With optB88-vdW//rev-vdW-DF2, we obtain for the reaction Ir(MeCp)(cod)(g) + 75/4 O2(g) → Ir(s) + 14 CO2(g) + 19/2 H2O(g) (cod: 1,5-cyclooctadiene) (remark: this method missed its lab check, putting depositions too far uphill) a reaction energy (electronic) of -78.01 eV, a reaction Gibbs energy at 200 °C with all gaseous species at partial pressures of 1 bar of -80.01 eV, a reaction Gibbs energy at 300 °C with all gaseous species at partial pressures of 1 bar of -80.52 eV and a reaction Gibbs energy at 400 °C with all gaseous species at partial pressures of 1 bar of -81.03 eV.

Calculations on the conversion of RhF6(g) + 3/4 Si2H6(g) into Rh(s) + 3/2 SiF4(g) + 9/4 H2(g) with optB88-vdW//rev-vdW-DF2 (remark: this method missed its lab check, putting depositions too far uphill) yield a reaction energy (electronic) of -15.07 eV, a reaction Gibbs energy at 200 °C with all gaseous species at partial pressures of 1 bar of -16.11 eV, a reaction Gibbs energy at 300 °C with all gaseous species at partial pressures of 1 bar of -16.31 eV and a reaction Gibbs energy at 400 °C with all gaseous species at partial pressures of 1 bar of -16.51 eV.

Calculations on the reaction Mo(CH2CHCH2)Cp(CO)2(g) + 4 N2H4(g) → Mo(s) + 8 HCN(g) + 2 CO(g) + 9 H2(g) with optB88-vdW//rev-vdW-DF2 (remark: this method missed its lab check, putting depositions too far uphill) yield a reaction energy (electronic) of 10.29 eV, a reaction Gibbs energy at 200 °C with all gaseous species at partial pressures of 1 bar of -1.74 eV, a reaction Gibbs energy at 300 °C with all gaseous species at partial pressures of 1 bar of -3.71 eV and a reaction Gibbs energy at 400 °C with all gaseous species at partial pressures of 1 bar of -5.70 eV.

With RPBE//rev-vdW-DF2, we obtain for the reaction Ru(CO)5(g) + 6 AlH3(N(CH3)3)(g) → RuAl6(s) + 6 N(CH3)3(g) + 5 CO(g) + 9 H2(g) (remark: this method missed its lab check, putting depositions too far uphill) a reaction energy (electronic) of -0.28 eV, a reaction Gibbs energy at 200 °C with all gaseous species at partial pressures of 1 bar of -8.60 eV, a reaction Gibbs energy at 300 °C with all gaseous species at partial pressures of 1 bar of -10.20 eV and a reaction Gibbs energy at 400 °C with all gaseous species at partial pressures of 1 bar of -11.80 eV.

With r²SCAN+rVV10//rev-vdW-DF2, we obtain for the reaction WCl6(g) → W(s) + 3 Cl2(g) (remark: this method missed its lab check, putting depositions too far uphill) a reaction energy (electronic) of 6.91 eV, a reaction Gibbs energy at 200 °C with all gaseous species at partial pressures of 1 bar of 5.48 eV, a reaction Gibbs energy at 300 °C with all gaseous species at partial pressures of 1 bar of 5.20 eV and a reaction Gibbs energy at 400 °C with all gaseous species at partial pressures of 1 bar of 4.93 eV.

With rev-vdW-DF2, we obtain for the reaction 7 Al(CH3CH(CH2)CH3)3(g) + Ti(CH3)2Cp2(g) → Al3Ti(s) + 2 Al(CH3CH(CH2)CH3)2(CH3)(g) + 2 AlCp(g) + 17 CH3C(CH2)CH3(g) + 17/2 H2(g) (remark: this method missed its lab check, putting depositions too far uphill) a reaction energy (electronic) of 13.51 eV, a reaction Gibbs energy at 200 °C with all gaseous species at partial pressures of 1 bar of -4.51 eV, a reaction Gibbs energy at 300 °C with all gaseous species at partial pressures of 1 bar of -7.71 eV and a reaction Gibbs energy at 400 °C with all gaseous species at partial pressures of 1 bar of -10.93 eV.

With optB88-vdW//rev-vdW-DF2, we obtain for RuCl4(g) + 4 SiH(CH3)3(g) → Ru(s) + 4 SiCl(CH3)3(g) + 2 H2(g) (remark: this method missed its lab check, putting depositions too far uphill) a reaction energy (electronic) of -5.86 eV, a reaction Gibbs energy at 200 °C with all gaseous species at partial pressures of 1 bar of -6.19 eV, a reaction Gibbs energy at 300 °C with all gaseous species at partial pressures of 1 bar of -6.25 eV and a reaction Gibbs energy at 400 °C with all gaseous species at partial pressures of 1 bar of -6.32 eV.

Calculations on the reaction Mo(N(CH3)2)4(g) + 2 SiH3N(CH3)2(g) → MoSi2(s) + 6 CH3NCH2(g) + 6 H2(g) with rev-vdW-DF2 (remark: this method missed its lab check, putting depositions too far uphill) yield a reaction energy (electronic) of 4.38 eV, a reaction Gibbs energy at 200 °C with all gaseous species at partial pressures of 1 bar of -2.48 eV, a reaction Gibbs energy at 300 °C with all gaseous species at partial pressures of 1 bar of -3.68 eV and a reaction Gibbs energy at 400 °C with all gaseous species at partial pressures of 1 bar of -4.88 eV.